First-principles data

Mn2RuSi (F-43m)
functional: DFT-r2SCAN
heat of formation: -0.37 eV/atom

cubic ruthenium ditelluride
functional: DFT-PBE
heat of formation: -0.30 eV/atom
lab value: formation enthalpy -179 kJ/mol (pyrite type, 298 K)